Compound & Symmetry & Case & Method & Remark & Result & measured \\
\hline
YRu2Si2 & I4/mmm & substitutional Hf on the Y site (Hf_{Y}), site fraction 1/5 & r2SCAN & - & substitution energy 1.1 eV & - \\
GaBP2 & R3m & substitutional Mg on the Ga site (Mg_{Ga}), site fraction 1/7 & PBEsol+D3 & doubtful: it includes the strain energy of another functional's geometry & substitution energy 0.7 eV & - \\
ordered Sn0.25Si0.25Ge0.5 (11-20) & R3m & 8.4 Å slab, dangling bonds saturated with H & PET-OMat-S (machine-learned potential) & - & surface energy relative to the bulk and H2 molecules 0.154 J/m² & - \\
ordered Bi2Te1.5Se1.5 & R-3m & - & r2SCAN+D3(BJ) & - & volume 32 Å³/atom & - \\
monoclinic KO3Cl (010) & - & 8.4 Å slab & PBEsol & - & ionization potential 6.6 eV & - \\
tetradymite-type Sb2SeTe2 & R-3m & sheet, 3 layers & rSCAN & - & ionization potential 4.7 eV & - \\
SmCd (110) & Pm-3m & 5.5 Å slab & PBEsol & - & work function 2.8 eV & - \\
ordered Mg0.625Zn0.375O & R3m & substitutional F on the O site (F_{O}) (site 3 of 8), 4.17% F substitution & PBEsol & doubtful & net spin moment of the cell 0.303 μB; largest spin moment on one atom 0.013 μB & - \\
GaAlNP (11-20) & P3m1 & 8.7 Å slab & HSE03 & - & ionization potential 5.3 eV & - \\
CuPt-ordered In0.5Ga0.5As (11-20) & R3m & 4.2 Å slab & PBE & - & surface energy 0.4 J/m2 & - \\
ZrTi2Ga4 & I4/mmm & Ta substituting for Zr, 1 in 4 & r2SCAN & - & density of states within about 0.4 eV of the Fermi level 0.576 states/eV per atom & - \\
PbSnS2 & Amm2 & sheet, 5-layer slab & rVV10 & - & calculated band gap 0.0 eV & bulk PbSnS2 (Pnma): optical gap 1.05 eV \\
NbSe2 & P63/mmc & sheet, 2 layers & PBE+D3(BJ) & - & mean distance to the nearest neighbour 2.592 Å; height between the outermost atoms 9.502 Å; mean spacing of the layers 6.126 Å & - \\
Pb3STe2 & P-3m1 & (10-10) surface, 7.8 Å film & PBE & - & surface energy 0.3 J/m2 & - \\
ordered InTe0.5Se0.5 & Cm & sheet, 2-layer slab & LDA & - & electron effective mass 0.13 m_e & - \\
chalcopyrite CuGaSe2 & I-42d & (110) surface, 6.0 Å film & HSEsol & - & calculated band gap 1.6 eV & bulk CuGaSe2 (I-42d): band gap 1.68 eV (bulk) \\